Computed values

Compound	Symmetry	Case	Theory	Remark	Result
BaWP₃	C2/m, no. 12	-	LDA	-	electronic density of states near the Fermi level (within about 0.2 eV) 0.378 states/eV per atom
La2FeIr4Ga3	P-4m2	-	HSE06	not the ground state	electronic density of states near the Fermi level (within about 0.2 eV) 0.396 states/eV per atom; spin polarization near E_F -22.39 %; highest spin magnetic moment among all atomic sites 3.596 Bohr magnetons
Nb2AlC MAX phase	P63/mmc	+3.6% shear strain between [1-100] and [11-20]	LDA	-	electronic density of states near the Fermi level (within about 0.2 eV) 0.404 states/eV per atom
InB3N4	Imm2	on the lattice of GaB3N4	rev-vdW-DF2	-	electronic density of states near the Fermi level (within about 0.2 eV) 0.045 states/eV per atom